First-principles data

With r2SCAN, we obtain for TaNb2B6 (R-3m) a density of electronic states g(E) within roughly 0.2 eV on either side of the Fermi level of 0.334 states/eV per atom.